According to r²SCAN, Zr2CdIn3 (010) in #65 (remark: on the ZrIn side of (010), next to Zr) has a r2SCAN activation energy for NH3 dissociation from the gas phase of 0.12 eV, a kinetic barrier to dissociation of surface-bound NH3 with the r2SCAN meta-GGA of 1.26 eV, an E_TS for NH3 dissociation in r2SCAN of 0.116 eV and a r2SCAN dissociative adsorption energy of NH3 (adjacent fragments) of -1.10 eV.
According to r²SCAN, CaSmGa (210) in #62 (remark: on (210), with the saddle 0.35 eV below the gas) has a r2SCAN activation energy for NH3 dissociation from the gas phase of 0.00 eV.